compound  space group  theory  net magnetic moment μ [μ_B/atom]
orthorhombic CaHfSe3  #62  r2SCANh  0.0
tetragonal Mn2PtAl  #119  DFT (r2SCAN)  0.0
orthorhombic ZrFeSn2  #63  DFT (r2SCAN)  0.0
monoclinic PdZrF8  #4  r2SCAN+rVV10  0.0
orthorhombic P3O7  #62  DFT (r2SCAN)  0.0
orthorhombic HfTa2O7  #52  r2SCAN+rVV10  0.0
triclinic ZnBe3P2N6  #1  DFT (r2SCAN)  0.0
AlNbMoO7  P1  r2SCAN+rVV10  0.0